Crystal	Space group	Case	Functional	Result
monoclinic RaNb2O6	P21/c	(001) face	r2SCAN meta-GGA	E_surf 0.73 J/m²
orthorhombic Nd2CuGe3	Fmmm	-	r2SCAN meta-GGA	G 63 GPa; elastic modulus (E) 153 GPa
orthorhombic Zr2Ni2Si3	Cmcm	compare: mixture	RPBE against the same mixture relaxed again	RPBE formation energy with respect to the mixture of competing phases 40 meV atom⁻¹
ilmenite-type NiMnO3	-	-	r2SCAN+U	volume 9.5 Å³ per atom
Ca2Ta8O11	I4/mmm	-	r2SCAN meta-GGA	density 10.45 g/cm^3; E_hull (compound itself excluded from the hull) 150 meV atom⁻¹; cohesive energy (E_coh) 7.17 eV per atom; D(EF) 0.29 per eV per atom
orthorhombic CdP2	Pna21	-	DD-RSH-CAM with spin-orbit coupling	calculated energy by which the lowest direct gap exceeds the band gap with the DD-RSH-CAM functional 0.38 eV
Ga14AlCrO24	P1	-	HSE06 hybrid DFT	calculated band gap 3.79 eV
Zn2SnSiAs4	I-4	-	the study of doping limits (r2SCAN, against HSE06's band edges)	n-type Fermi-level pinning position below the conduction band edge 0.19 eV; Fermi-level limit for hole doping, measured upward from the top of the valence band -0.21 eV
tetragonal Al2GeTe	I-42d	-	the study of doping limits (r2SCAN, against HSE06's band edges)	n-type Fermi-level pinning position below the conduction band edge 0.28 eV; Fermi-level limit for hole doping, measured upward from the top of the valence band 0.21 eV
tetragonal K2ZnGeTe4	I-42m	-	r2SCAN+rVV10	density 4.81 g/cm^3; E_hull (compound itself excluded from the hull) -15 meV atom⁻¹; cohesive energy (E_coh) 2.92 eV per atom
triclinic WTe3O12	P-1	-	r2SCAN+rVV10	E_form -1.33 eV per atom
monoclinic La24GaAl7O48	Cm	-	HSE06 hybrid DFT	density 5.84 g/cm^3; E_hull (compound itself excluded from the hull) 18 meV atom⁻¹
defect chalcopyrite MnGa2S4	-	neutral vacancy on the Ga sublattice, under gallium-rich conditions	r2SCAN meta-GGA	ΔEf 4.30 eV
Nb8Rh	I4/mmm	(110) surface	r2SCAN meta-GGA	E_surf 2.25 J/m²
rhombohedral Lu6WO12	R-3	Ti incorporated on the Lu sublattice	the study of a defect in HSE06 (with r2SCAN's lattice and size correction)	donor level below the CBM (HSE06) 0.98 eV; min(ET − EV, EC − ET) for the deepest defect level in HSE06 0.98 eV
Sc9Mg3O2	P-3m1	-	r2SCAN meta-GGA	G 50 GPa; elastic modulus (E) 122 GPa